crystal, space group, functional, result
La₄GeTe₃, Cmmm, r2SCAN+rVV10, free-carrier plasma energy without interband screening 3.18 eV; ħω of the lowest plasmon 1.16 eV; above-plasmon transparency window width 0.00 eV; solar absorptance αs (opaque) 64 %; visible light transmission (VLT) through a 10 nm film 54 %; hyperbolic window width 0.00 eV
Ta₂NiPt, P4mm, r2SCAN meta-GGA, shear modulus of elasticity 92.7 GPa; elastic modulus (E) 246 GPa; Poisson's ratio 0.33; theoretical density 16.5 g/cm3; bulk modulus −V(∂P/∂V) 240 GPa; elastic anisotropy index Aᵁ 0.75
C4H4Li2O6, P21/c, r2SCAN + spin-orbit coupling, "bandgap (r2SCAN, SOC included) 4.91 eV"
Zr3CBi, Cmcm, r2SCAN meta-GGA, wavelength of the reflectance dip 400 nm; reflectivity at the dip 39 %
NaFeS₂, C2/m, r2SCAN+rVV10, electron effective mass along the b axis 2.8 mₑ; electron effective mass along a direction 22° from [101̄] 8.0 mₑ; electron effective mass along a direction 17° from [101] 16 mₑ
YPt₅, Cmmm, r2SCAN meta-GGA, free-carrier plasma energy without interband screening 4.52 eV; minimum unscreened plasma energy over polarizations 3.90 eV; ħω of the lowest plasmon 12.84 eV; Q_LSP (−ε′/ε″) at 633 nm 0.10; solar absorptance αs (opaque) 37 %; visible light transmission (VLT) through a 10 nm film 20 %
V₁₂RhSi₃, Pmmm, r2SCAN meta-GGA, reflectivity (450 nm) 59 %; reflectivity (550 nm) 63 %; reflectivity (633 nm) 64 %; reflectivity (650 nm) 65 %
PrGdV₂O₈, I4̄m2, r2SCAN meta-GGA, total magnetic moment without the Pr 4f contribution 7 μB per formula unit; μ0M excluding Pr 4f moments 0.48 T
Fe₇Ni, Im3̄m, r2SCAN meta-GGA, second-order elastic constant C11 282 GPa; second-order elastic constant C12 148 GPa; second-order elastic constant C44 111 GPa
Cs₃LiIrO₄, C2/c, r2SCAN meta-GGA, me* (21° from c*) 17 mₑ; electron effective mass along the b axis 19 mₑ; electron effective mass along a direction 5° from [101̄] 31 mₑ
Ba₂SrCu₂HgO₆, P4/mmm, r2SCAN+U, average Bader volume of Ba 24.2 Å^3; average Bader volume of Sr 15.3 Å^3; average Bader volume of Cu 11.0 Å^3; average Bader volume of Hg 32.1 Å^3; average Bader volume of O 13.5 Å^3
Ba3SnS4, Pmm2, r2SCAN + spin-orbit coupling, spin splitting of the valence band 6 meV; valence-band linear Rashba/Dresselhaus spin-splitting coefficient 0.07 eV Å; SOC-induced conduction-band spin splitting 98 meV; spin-splitting strength α in the conduction band 0.89 eV Å